TaNbWC$_3$ in Imm2, (010) surface plane, 4.4-Å-thick slab; DFT-PBE; surface energy: 1.4 J/m2
ordered YGaAl$_{0.5}$In$_{0.5}$N$_3$ in P1; DFT-PBE; volume: 14 Å³/atom
ordered W$_{0.5}$Mo$_{0.5}$Se$_2$ in C2/m, sheet, thickness of 2 layers; DFT (LDA); cleavage energy: 0.3 J/m2
GeSSe in P3m1, sheet, thickness of 2 layers; RPBE+D3; cleavage energy: 0.3 J/m2